gas-phase reaction Sn(acac)2 + H2O → Sn(OH)(acac) + Hacac, acac: acetylacetonato by r2SCAN-D4//PBE0-D3(BJ) (remark: not checked against measurements) => heat of reaction at 298 K (ΔH, negative if exothermic) 37.0 kJ mol⁻¹
gas-phase reaction Mo(O)HBr2 → MoOBr + HBr by r2SCAN-D4//PBE0-D3(BJ) (remark: not checked against measurements) => heat of reaction at 298 K (ΔH, negative if exothermic) 269.7 kJ mol⁻¹
gas-phase reaction RhI3 → RhI2 + I by RPBE//PBE0-D3(BJ) (remark: not checked against measurements; a ground state's spin is unsure) => ΔH_rxn at 298 K 158.3 kJ mol⁻¹
the gas-phase ligand exchange ZrCl4 + Si2H6 → ZrHCl3 + SiH3SiH2Cl by ωB97M-V//ωB97X-D3(BJ) (remark: not checked against measurements) => heat of reaction ΔH at 298 K 108.9 kJ mol⁻¹, Gibbs free energy of the products relative to the reactants at 100 °C and 1 bar 97.9 kJ mol⁻¹, Gibbs free energy of the products relative to the reactants at 200 °C and 1 bar 94.8 kJ mol⁻¹, Gibbs free energy of the products relative to the reactants at 300 °C and 1 bar 91.8 kJ mol⁻¹, Gibbs free energy of the products relative to the reactants at 400 °C and 1 bar 88.6 kJ mol⁻¹
gas-phase insertion reaction of SiH₂ with CuCl giving Cu(SiH₂Cl) by PBE0-D3(BJ)//ωB97X-D3(BJ) (remark: the same calculation in ωB97M-V missed its lab check on transition metals' reaction enthalpies) => heat of reaction ΔH at 298 K -273.1 kJ mol⁻¹
homogeneous gas reaction WOCl₄ + SiCl₃ → WOCl₃ + SiCl₄ (abstraction route) by PW6B95-D3(BJ)//ωB97X-D3(BJ) (remark: the same calculation in ωB97M-V missed its lab check on transition metals' reaction enthalpies; strong spin-orbit coupling is left out) => heat of reaction ΔH at 298 K -163.9 kJ mol⁻¹
abstraction Ta(CH₃)₃Cl₂(g) + H(g) → Ta(CH₃)₃Cl(g) + HCl(g) by r2SCAN-D4//ωB97X-D3(BJ) (remark: the same calculation in ωB97M-V missed its lab check on transition metals' reaction enthalpies; strong spin-orbit coupling is left out) => heat of reaction ΔH at 298 K 4.1 kJ mol⁻¹
gas-phase reaction Hf(N(CH3)2)3Cp + cyclo[NHSiH2NHSiH2] → Hf(cyclo[NSiH2NHSiH2])(N(CH3)2)2Cp + HN(CH3)2, second reactant: a molecular model of a silazane ring of two Si; surface modeled: silicon nitride by PW6B95-D3(BJ)//ωB97X-D3(BJ) (remark: not checked against measurements; a structure keeps a stray imaginary mode) => heat of reaction ΔH at 298 K -43.3 kJ mol⁻¹
the gas-phase silylation AlH(CH3)2 + SiH4 → Al(SiH3)(CH3)2 + H2 by r2SCAN-D4//ωB97X-D3(BJ) (remark: not checked against measurements) => heat of reaction ΔH at 298 K 4.0 kJ mol⁻¹
gas-phase reaction cyclo[C(CCH)CHCHCHCHCH] → cyclo[C(CCH)CHCCHCHCH] + H by ωB97M(2)//PBE0-D3(BJ) => ΔH_rxn at 298 K 476.1 kJ mol⁻¹
gas-phase reaction Ag(dmap) + H2O → Ag(OH) + Hdmap, dmap: 1-dimethylamino-2-propoxo by PBE0-D3(BJ) (remark: not checked against measurements) => heat of reaction at 298 K (ΔH, negative if exothermic) 35.0 kJ mol⁻¹, ΔrS(298 K, 1 bar) 24 J/(mol K)
gas-phase reaction SiBr4 + H2S → SiBr3(SH) + HBr by ωB97M(2)//PBE0-D3(BJ) (remark: not checked against measurements) => heat of reaction at 298 K (ΔH, negative if exothermic) 27.1 kJ mol⁻¹